Simulation summary

1. orthorhombic Fe₆Co₃Pt₄Ni₃ in Cmmm, orthorhombic, Al_Fe (next to 2 Co, 4 Fe, 2 Ni and 4 Pt), 1 in 12: DFT (PBEsol) substitution energy E_sub -1.43 eV
2. trigonal GaAlAsSb in P3m1, trigonal, Ge_Sb (next to 4 Ga), 1 in 9: r2SCAN meta-GGA substitution energy E_sub 0.48 eV
3. tetragonal Ti₂Rh in I4/mmm, tetragonal, Ru_Rh, 1 in 9: PET-OMat-S (machine-learned potential) substitution energy E_sub 0.23 eV
4. orthorhombic SrLaTi₂O₆ in Pmn2₁, orthorhombic, C_O (site 3 of 4), 1 in 24: r2SCAN meta-GGA substitution energy E_sub 5.78 eV
5. MgTiF6 in Fm-3m, Cu substituting for Mg, 1 in 8: r2SCAN meta-GGA substitution energy E_sub 6.73 eV
6. tetragonal BaIrGe₃ in I4mm, tetragonal, As_Ge (4-fold site), 1 in 15: HSE06 hybrid DFT substitution energy E_sub -0.39 eV
7. Al4Zr2C5 in R-3m, Mo substituting for Zr, 1 in 6: r2SCAN meta-GGA substitution energy E_sub 2.43 eV
8. tetragonal GeSiC in I4̄m2, tetragonal, Ga_Si, 1 in 10: DFT-LDA (remark: doubtful: it includes the strain energy of another functional's geometry) substitution energy E_sub -0.63 eV
9. Ti2C in I41/amd, Pb substituting for Ti, 1 in 16: vdW-DF3-opt1 (remark: doubtful: it includes the strain energy of another functional's geometry) substitution energy E_sub 3.47 eV
10. Sr2Zn4GaSn3 in P-4m2, Bi substituting for Sn (4-fold site), 1 in 12: r2SCAN meta-GGA substitution energy E_sub 0.26 eV
11. orthorhombic Y₂CuO₄ in Cmce, orthorhombic, Lu_Y, 1 in 8: DFT (PBEsol) substitution energy E_sub 0.20 eV
12. gamma-tellurium dioxide, P_O (next to 1 Te), 1 in 16: SevenNet-0+D3(BJ) (machine-learned potential) (remark: doubtful: it relaxed to a cell whose proportions differ from the given one's by over 8%) substitution energy E_sub 3.56 eV
13. B8 aluminum arsenide, Zn_Al, 1 in 18: BEEF-vdW (remark: doubtful: it includes the strain energy of another functional's geometry) substitution energy E_sub 0.75 eV
14. hexagonal Sr₂Ga₃Al in P6̄m2, hexagonal, Sn_Ga (site 2 of 3), 1 in 12: BEEF-vdW (remark: doubtful: it includes the strain energy of another functional's geometry) substitution energy E_sub -0.16 eV
15. rhombohedral Ca₃PtZn₈ in R3̄m, rhombohedral, In_Zn (6-fold site), 1 in 32: r2SCAN meta-GGA substitution energy E_sub 0.21 eV
16. orthorhombic KCd₂F₅ in Immm, orthorhombic, O_F (3-fold site), 1 in 20: r2SCAN+D4 (remark: doubtful: it includes the strain energy of another functional's geometry) substitution energy E_sub 3.81 eV
17. tetragonal ZrIrRhIn in I4̄m2, tetragonal, Cu_Ir, 1 in 8: PET-OMat-S (machine-learned potential) substitution energy E_sub 1.17 eV
18. hexagonal La₃TiAlS₇ in P6₃, hexagonal, Sn_Al, 1 in 4: HSE06 hybrid DFT substitution energy E_sub 2.89 eV
19. hexagonal Nb₃Te₄ in P6₃/m, hexagonal, Cu_Nb, 1 in 12: DFT (PBEsol) substitution energy E_sub 1.40 eV
20. SnSe2, Bi substituting for Se in a sheet, 1 in 24: HSE06 hybrid DFT (remark: doubtful: it includes the strain energy of another functional's geometry) substitution energy E_sub 2.20 eV
21. rhombohedral LiIrBi₂O₆ in R3, rhombohedral, Ge_Bi (site 2 of 2), 1 in 6: r2SCAN meta-GGA substitution energy E_sub -0.11 eV
22. orthorhombic TaW₃S₆Se₂ in Pmm2, orthorhombic, As_Se, 1 in 4: HSE06+D3(BJ) (remark: doubtful: it includes the strain energy of another functional's geometry) substitution energy E_sub 1.85 eV
23. monoclinic HfSTe in P2₁/m, monoclinic, Br_S, 1 in 8: rVV10 substitution energy E_sub 0.45 eV
24. monoclinic Cd₃Hg₂Te₅ in Cm, monoclinic, Cl_Te (next to 4 Cd), 1 in 15: DFT-LDA (remark: doubtful: it includes the strain energy of another functional's geometry) substitution energy E_sub 0.05 eV
25. monoclinic InGa₅PAs₅ in Pm, monoclinic, Al_Ga (site 4 of 5), 1 in 10: DFT (PBEsol) substitution energy E_sub -0.24 eV
26. Ba2Pt5Ga4 in Fmmm, Zn substituting for Ga, 1 in 12: HSE06 hybrid DFT substitution energy E_sub 0.38 eV
27. tetragonal SrMgHfPt₂ in I4̄m2, tetragonal, Co_Pt, 1 in 10: HSE06 hybrid DFT substitution energy E_sub 3.23 eV
28. HfZrAsP in P-3m1, Ta substituting for Hf, 1 in 8: PET-OMAD-S (machine-learned potential) substitution energy E_sub 1.35 eV
29. cubic manganese aluminum in Pm3̄m, cubic, Co_Al, 1 in 16: PET-OMat-S (machine-learned potential) substitution energy E_sub 0.59 eV
30. tetragonal NbRh₂Al₃ in P4/mmm, tetragonal, Sn_Al (8-fold site), 1 in 12: r2SCAN meta-GGA substitution energy E_sub 2.34 eV
31. rock-salt indium monoselenide in Fm3̄m, cubic, W_In, 1 in 16: HSE06 hybrid DFT (remark: doubtful: it includes the strain energy of another functional's geometry) substitution energy E_sub 1.70 eV
32. yavapaiite-type SrGeP₂O₈ in C2/m, monoclinic, Pb_Ge, 1 in 4: HSE06 hybrid DFT (remark: doubtful: it includes the strain energy of another functional's geometry) substitution energy E_sub 3.22 eV